First-principles data

Crystal	Space group	System	Method	Remark	Result
BiIn	#129	crystal structure from r2SCAN	LAK	without dispersion, so weakly bound layers or chains may lie too far apart	Sharvin conductance per unit area through the (001) plane 0.152 ×10¹⁵ S/m²; Sharvin conductance per unit area through the (100) plane 0.194 ×10¹⁵ S/m²; Sharvin conductance per unit area through the (110) plane 0.207 ×10¹⁵ S/m²; Sharvin conductance per unit area through the (101) plane 0.186 ×10¹⁵ S/m²; Sharvin conductance per unit area through the (111) plane 0.204 ×10¹⁵ S/m²
an isolated pair of neutral O and Ir atoms	-	lowest electronic state found, relative to the separate atoms	scalar-relativistic ωB97M-V	not checked against measurements; lacks spin-orbit coupling, which matters here	interaction energy at a separation of 0.8 Å 150.6 eV; interaction energy at a separation of 0.9 Å 84.44 eV; interaction energy at a separation of 1 Å 46.63 eV; interaction energy at a separation of 1.1 Å 24.19 eV; interaction energy at a separation of 1.2 Å 10.73 eV; interaction energy at a separation of 1.3 Å 2.863 eV
amorphous TiO2 with 4.1 OH per nm²	-	MoCl5 adsorbed on a full inhibitor layer of aniline (bound by aniline + OH* → C6H6N* + H2O; 2.7 per nm²), 1.46 nm² cell	r2SCAN+rVV10	its electronic state is in doubt; one patch of a glass that a learned potential made	d_min(Cl_molecule–Ti_surface) 2.53 angstrom; d_min(Mo_molecule–O_surface) 2.04 angstrom; z-position of the precursor Mo relative to the top heavy atom of the undisturbed layer -2.1 angstrom; adsorbate net charge from Bader analysis -0.78 e
PtLa	#63	-	RPBE + Boltzmann transport	the same calculation in r2SCAN missed its lab check	ρph along the a axis at 373 K 22.6 μΩ-cm; b-axis phonon-limited resistivity at 373 K 30.0 μΩ-cm; ρph along the c axis at 373 K 16.2 μΩ-cm; ρph,avg at 373 K (average over directions) 21.5 μΩ-cm
polar orthorhombic (Pca21) ZrO2 with Al on 6.25% of the cation sites and compensating vacancies on 1.56% of the O sites	-	clamped to the polar phase's (001) plane at +3% biaxial strain, in its own lowest orientation, one quasi-random Zr30Al2O63 cell	r2SCAN+rVV10	-	mean Al charge state from Bader partitioning, positive for electron loss 2.59 e; mean Zr charge state from Bader partitioning, positive for electron loss 2.69 e; mean O charge state from Bader partitioning, positive for electron loss -1.36 e
the gas-phase dissociation Ru(OAc)2 → Ru(OAc) + OAc	-	-	ωB97M-V//ωB97X-D3(BJ)	not checked against measurements	bond dissociation energy at 0 K 4.56 eV
β-Si3N4(0001) with 6.0 NH2 and 6.0 NH per nm²	-	band of the Si-N stretch of NH bonded to Hf and Si (2 modes per cell) at the reacting site after the step N-H* + Hf(NEtMe)4 → N-Hf(NEtMe)3* + HNEtMe, 1.5 nm² cell	PBEsol	not checked against measurements; the product may have lower forms	IR band intensity per simulation cell (electric field along the surface normal) 78 km/mol
C2/m β-Ga2O3 as a free-standing (100) film of 8 cation layers	-	clean slab, indexed to a 12.2 × 3.0 × 5.8 Å bulk cell	r2SCAN+rVV10	not checked against measurements	average Bader charge on the cations of cation plane 1, counting inwards from the surface (mean of the two sides) 1.92 e; average Bader charge on the cations of cation plane 2, counting inwards from the surface (mean of the two sides) 1.96 e; average Bader charge on the cations of cation plane 3, counting inwards from the surface (mean of the two sides) 1.95 e; average Bader charge on the cations of cation plane 4, counting inwards from the surface (mean of the two sides) 1.96 e
O interstitial in 3:1:1 (In:Ga:Zn) amorphous In-Ga-Zn oxide	-	site with a peroxide configuration at q = 0, O–Ga = 1.89 Å and O–In = 2.23 Å on one O, O–Zn = 2.03 Å and O–In = 2.24 Å on the other	HSE06	a learned potential made the glass; not checked against measurements, and a related check on crystals missed; the RPA puts such levels lower in energy; one site in one model	charge-state transition level (0/2-) under the CBM 0.46 eV
Ga-Zn-O in the amorphous phase (Ga:Zn at. ratio 1:2)	-	O atom (bonded to 1 Ga and 2 Zn; 1.63 Å from the defect) at interstitial H (charge -1; as a hydroxyl; nearest metals Ga at 2.4 Å, Zn at 2.5 Å, Zn at 2.5 Å, Zn at 2.6 Å and Zn at 3.0 Å)	HSE06 on r2SCAN geometries	such values missed their lab check; a learned potential made the glass; it may ionize in a larger cell; metals trap two of the electrons, and in HSE06 such forms are almost never as stable as charge +1	oxygen-17 quadrupolar coupling C_Q 3.78 MHz
Al(C2H5)Cl2* on Al/Sc-terminated Al3Sc(111)	-	-	detailed balance with unit sticking on RPBE//rev-vdW-DF2	the same calculation in rev-vdW-DF2 missed its lab check on binding energies	desorption rate constant at 200 °C, log10(k/s⁻¹) 10.2; desorption rate constant at 300 °C, log10(k/s⁻¹) 11.4; desorption rate constant at 400 °C, log10(k/s⁻¹) 12.2
non-crystalline HfO2 carrying 6.7 OH per nm² of surface	-	C atom (bonded to 3 H and Si; one of 3 alike) of intact adsorbed SiMe3(OMe), 0.84 nm⁻² coverage	HSE06 ΔSCF on r2SCAN+rVV10 geometries	not checked against measurements; one small patch, and a learned potential made the glass	core-level C 1s binding-energy shift (relative to C bonded to 3 H and Si in gaseous SiMe3(OMe)) -0.77 eV
low-k organosilicate glass (SiCOH) with a 1:1 CH3:Si ratio (Si22C22O33H66 supercell)	-	one CO2 molecule, most favorable site in one cell, center to nearest glass atom 2.13 Å before insertion, shortest contact after insertion 2.56 Å for C–H, no thermal motion	r2SCAN+rVV10	the glass is a bond-switching model	maximum guest harmonic frequency in the frozen-host approximation 2410 cm⁻¹; 2nd largest harmonic wavenumber of the guest species with the host immobilized 1350 cm⁻¹; 3rd highest guest harmonic frequency in the frozen-host approximation 630 cm⁻¹; 4th highest harmonic frequency from the guest-only partial Hessian 620 cm⁻¹; 5th highest harmonic frequency from the guest-only partial Hessian 140 cm⁻¹; 6th highest harmonic frequency from the guest-only partial Hessian 120 cm⁻¹
amorphous In-Ga oxide (In:Ga = 1:2)	-	O atom (bonded to 3 Ga; 2.78 Å from the defect) at an O vacancy holding one H (charge +1; as H on metal; the missing O was bonded to 2 In and 2 Ga; nearest metals Ga at 1.8 Å, Ga at 2.2 Å, In at 2.3 Å, In at 2.7 Å and Ga at 3.5 Å)	r2SCAN	not checked against measurements; a learned potential made the glass; includes a lasting rearrangement of the glass; without the cell's charged background, about 0.2 eV higher per unit of positive charge; with the core hole its sign may differ	O 1s XPS binding energy shift (initial-state approximation) referenced to the mean of all O sites in the defect-free film -0.39 eV; change in the atom's initial-state O 1s binding energy on introducing the defect 0.23 eV
cleavage of hydrogen from surface-bound CH3OH, with CH2OH and H both staying adsorbed, on Mo3Si(110) terminated by silicon	-	-	harmonic transition-state theory on RPBE//rev-vdW-DF2	the barrier may be too low, as DFT didn't follow the whole path	log10 of the forward rate constant in s⁻¹ at 200 °C 0.0; log10 of the forward rate constant in s⁻¹ at 300 °C 2.2; log10 of the forward rate constant in s⁻¹ at 400 °C 3.7; log10 of the reverse reaction rate per site in s⁻¹ at unit coverages and 300 °C 6.7; log10 of the reactive sticking coefficient at 300 °C -13.5
gaseous RuF(CO)	-	name: carbonylfluororuthenium	ωB97M-V//ωB97X-D3(BJ)	the doublet is spin-contaminated, so the true gap may differ much	electronic spin-state splitting E_doublet − E_quartet 0.26 eV
GaN	-	Ca_Ga–P_N, charge +1, C1 symmetry, local vibrational mode: the 2nd highest of 3, in a phonon gap	r2SCAN	its lab check passed, but had no case like this	isotopic shift in harmonic frequency on replacing ¹⁴N with ¹⁵N at a site 1.82 Å from the defect's P -9.2 cm⁻¹
non-crystalline In–Ga–Zn oxide with [In]:[Ga]:[Zn] = 2:1:3	-	Zn atom (neighbours O at 1.89, 1.95, 2.05 and 2.13 Å; nearest metal Ga at 2.75 Å; 2.56 Å from the defect) at interstitial H (charge 0; as H on metal; nearest metals Zn at 1.8 Å, Zn at 1.9 Å, Zn at 2.6 Å, Ga at 2.6 Å and Zn at 3.0 Å)	r2SCAN	a learned potential made the glass; the structure isn't a minimum in HSE06; this form is never the stable one in HSE06	s-orbital spin population in the atom's PAW sphere -0.002 electrons; p-orbital spin population in the atom's PAW sphere -0.002 electrons; d spin density integrated over the atom's PAW sphere 0.000 electrons
zinc-blende AlP	F-43m	C on Al's site, charge +1, no free-carrier scattering, 1e20 defects/cm³	PBEsol (partly with r2SCAN force constants) + T-matrix and Boltzmann transport	the same calculation in r2SCAN missed its lab check on dopants that give free carriers; the defect's scattering is probably a little low	lattice thermal conductivity (T = 300 K, boundary mean free path Λb = 20 nm) 9.06 W/(m K); lattice thermal conductivity (T = 300 K, boundary mean free path Λb = 100 nm) 18.2 W/(m K); lattice thermal conductivity (T = 300 K, boundary mean free path Λb = 1000 nm) 34.6 W/(m K)
4H-SiC	-	N_C–H_i, quasi-cubic C site, spin moment 0 μB in charge state +2 and 1 μB in charge state +1	DD-r2SCAN	a lower electronic state was found; it has rearranged away from the named sites; one charge is never the lowest (negative U); the pair isn't bound at some charges; such values missed their lab check	Franck–Condon energy EFC in final charge state +2, from the ground-state geometry of initial charge state +1 2.74 eV
ZnGaInO4	#10	Va_In defect, Ga and Zn ordered in rows, charge -3, on the In site with 6 O at 2.15 to 2.21 Å, atom: O with 1 Zn at 1.88 Å and 2 In at 2.06 Å, 2.4 Å from the defect	PBEsol ΔSCF on r2SCAN geometries	such values missed their lab check	ΔEB(O 1s) relative to the same site in the perfect lattice -1.73 eV; O 1s core-level shift with respect to the site-averaged pristine bulk value -1.97 eV
the gas-phase dissociative ionization e⁻ + MoO2Cl2(OMe2) → MoO2Cl2 + Me2O⁺ + 2 e⁻	-	-	B2GP-PLYP-D3(BJ)//ωB97X-D3(BJ)	not checked against measurements	thermochemical threshold at 0 K 10.36 eV
alpha-Al2O3	-	Se_O defect, charge 0, atom: O with 4 Al at 1.77 to 2.06 Å, 3.9 Å from the defect	r2SCAN ΔSCF	such values missed their lab check	O 1s core-level binding energy shift from the defect-free crystal 0.40 eV; initial-state contribution to the O 1s core-level shift relative to the perfect crystal 0.33 eV; final-state contribution to the O 1s core-level shift relative to the perfect crystal 0.07 eV
Cr(CO)6 adsorbed on Si(100)-(2×1), with one OH and one H on each dimer, and every OH on the same side of the row	-	coverage 0.85 per nm², intact	ωB97M-V//r2SCAN+rVV10	not checked against measurements; the clean slab may have lower forms	adsorption energy E_ads (negative = exothermic) -0.59 eV
the gas-phase reaction Si(OCH3)3(CH2CH2CH3) + HOSiH2OSiH2OH → Si(OCH3)2(CH2CH2CH3)(OSiH2OSiH2OH) + CH3OH	-	second reactant: a molecular model of a pair of neighbouring silanols; surface modeled: silica	PBE0-D3(BJ)//ωB97X-D3(BJ)	not checked against measurements	enthalpy of reaction at 298 K -47.2 kJ/mol
gaseous SO(OH)2	-	name: sulfurous acid	ωB97M-V//ωB97X-D3(BJ)	-	S-centred 3p character of the orbital holding the additional electron in the fragmented anion 52 %; O-centred 2p character of the orbital holding the additional electron in the fragmented anion 44 %; rms radius of the added electron's orbital after fragmentation of the anion 1.5 angstrom
the reaction CNH2* → CNH* + H* on Hf/N-terminated HfN(100)	-	-	r2SCAN+rVV10//rev-vdW-DF2	the same calculation in rev-vdW-DF2 missed its lab check; the program warned about an electronic state	activation barrier relative to the adsorbed reactant 0.70 eV
In-Ga-O in the amorphous phase (In:Ga at. ratio 2:1)	-	O atom (bonded to 3 In; 3.01 Å from the defect) at an O vacancy holding one H (charge -1; as H on metal; the missing O was bonded to 3 In and 1 Ga; nearest metals In at 1.7 Å, Ga at 2.2 Å, In at 2.2 Å, Ga at 2.5 Å and Ga at 3.5 Å)	HSE06 on r2SCAN geometries	such values missed their lab check; a learned potential made the glass; metals trap two of the electrons, and in HSE06 such forms are almost never as stable as charge +1	oxygen-17 quadrupolar coupling C_Q 3.68 MHz
rock-salt Al0.67Sc0.33N doped with 12.5 at.% Y (cation basis)	-	stress-free, Al26Sc16Y6N48 SQS supercell, one configuration	r2SCAN	not checked against measurements	lattice parameter a 4.362 angstrom
elementary step C2H6* → 2CH3* on the Rh(111) surface	-	-	harmonic transition-state theory on RPBE//rev-vdW-DF2	the reactant is unbound in this method, so this means little	log10 of the forward rate constant in s⁻¹ at 200 °C -12.0; log10 of the forward rate constant in s⁻¹ at 300 °C -8.0; log10 of the forward rate constant in s⁻¹ at 400 °C -5.1
an isolated pair of neutral Ne and As atoms	-	lowest electronic state found, relative to the separate atoms	scalar-relativistic MP2	not checked against measurements	interaction energy at a separation of 0.15 Å 10969.9 eV; interaction energy at a separation of 0.2 Å 6329.8 eV; interaction energy at a separation of 0.25 Å 4053.6 eV; interaction energy at a separation of 0.3 Å 2663.7 eV; interaction energy at a separation of 0.35 Å 1806.0 eV; interaction energy at a separation of 0.4 Å 1263.7 eV
an O vacancy near the interface of amorphous ZrO2 on amorphous SiO2	-	5.6 Å into the amorphous ZrO2 from interface 1, at a site bonded to 3 Zr	HSE06	one site in one model	spin-only total magnetic moment of the supercell, charge state 0 0.00 Bohr magnetons; shortest Zr···Zr separation across the vacancy, charge state 0 2.99 angstrom